When α-VIr [Cmmm] (-1.5% uniaxial strain along [100], other dimensions held) is calculated with PBEsol+SOC, the average Fermi velocity is 2.652 10⁵ m/s.